DFT results

| compound | space group | case | method | remark | result |
|---|---|---|---|---|---|
| monoclinic HfO$_2$ | - | N$_{\mathrm{O}}$-H$_{\mathrm{i}}$, charge -1, spin 1/2, on the O site with 3 Hf at a mean 2.08 Å, about C1 symmetry, nucleus: Hf with 7 O at 2.08 to 2.25 Å, 3.26 Å from the atom with the most spin | HSE | hardly checked against measurements for such a metal; this charge is never the stable one; the orbital term is left out, and may be large; the isotropic part lacks core polarization | isotropic component of the ¹⁷⁷Hf hyperfine tensor -21.5 MHz; ¹⁷⁷Hf anisotropic hyperfine parameter b (A∥ = a + 2b) 5.76 MHz |
| the product complex of the gas-phase ligand exchange Nb((CH3)3CN)(N(CH3)2)3 + SiH2Cl2 → Nb((CH3)3CN)(N(CH3)2)2Cl + SiH2ClN(CH3)2 | - | singlet | PW6B95-D3(BJ)//ωB97X-D3(BJ) | not checked against measurements | enthalpy relative to the separated reactants at 298 K -143.4 kJ/mol |
| CHC* dissociation to C2* + H* at the (211) surface of rhodium | - | - | harmonic transition-state theory on r2SCAN+rVV10//rev-vdW-DF2 | the same calculation in rev-vdW-DF2 missed its lab check on barriers; the slab's lower magnetic state isn't used | 200 °C forward rate constant, log10(k/s⁻¹) 3.4; 300 °C forward rate constant, log10(k/s⁻¹) 5.2; 400 °C forward rate constant, log10(k/s⁻¹) 6.4; log10(k$_{rev}$/s⁻¹) at 300 °C, per site at unit coverages 6.6 |
| reaction Ti(CH3C(CH3)O)* → Ti* + CH3C(CH3)O* on Al-terminated γ-TiAl(110) | - | - | harmonic transition-state theory on optB88-vdW//rev-vdW-DF2 | the same calculation in rev-vdW-DF2 missed its lab check on barriers | 200 °C forward rate constant, log10(k/s⁻¹) -3.7; 300 °C forward rate constant, log10(k/s⁻¹) -0.7; 400 °C forward rate constant, log10(k/s⁻¹) 1.3; log10(k$_{rev}$/s⁻¹) at 300 °C, per site at unit coverages 4.9 |
| α-quartz SiO$_2$ | - | As$_{\mathrm{O}}$, net charge +1 e | r²SCAN | the ground state's spin is unsure | net atomic charge from Bader analysis for one O atom 3.2 Å from the center of the defect -1.60 e; mean Bader charge on 2 O atoms at 3.3 Å from the defect centre -1.60 e; net atomic charge from Bader analysis for one O atom 3.5 Å from the center of the defect -1.61 e; net atomic charge from Bader analysis for one Si atom 3.5 Å from the center of the defect 3.23 e; net atomic charge from Bader analysis for one Si atom 4.0 Å from the center of the defect 3.23 e |
| amorphous oxide with a metal composition of In:Ga:Zn = 10:1:1 | - | O atom (bonded to 4 In; to 3 In without the defect; 3.06 Å from the defect) at interstitial H (charge -1; as H on metal; nearest metals In at 1.8 Å, In at 2.0 Å, Ga at 3.2 Å, In at 3.3 Å and Zn at 3.5 Å) | r²SCAN | not checked against measurements; a learned potential made the glass; usually not the lowest form at this charge; without the cell's charged background, about 0.2 eV higher per unit of positive charge; with the core hole its sign may differ | initial-state chemical shift of the O 1s binding energy from its mean in the defect-free film -0.19 eV; initial-state O 1s core-level binding energy shift relative to the same atom in the defect-free structure -0.15 eV |
| CrB-type YSi | Cmcm, #63 | r²SCAN geometry, c < a < b setting | PBEsol + Boltzmann transport with a constant mean free path | not checked against measurements | transverse orbital magnetoresistance ratio averaged over three axes for field times mean free path of 100 T nm 0.64 %; transverse orbital magnetoresistance ratio averaged over three axes for field times mean free path of 1000 T nm 30 %; three-axis-averaged longitudinal orbital magnetoresistance at Bλ = 100 T·nm 0.35 %; three-axis-averaged longitudinal orbital magnetoresistance at Bλ = 1000 T·nm 18 % |
| SiCH2CHCH2 adsorbed on the Co/Si-terminated CoSi(100) surface | - | - | optB88-vdW//rev-vdW-DF2 | the same calculation in rev-vdW-DF2 missed its lab check | ΔE$_f$ (vs. CH$_4$(g), SiH$_4$(g), H$_2$(g)) 1.66 eV |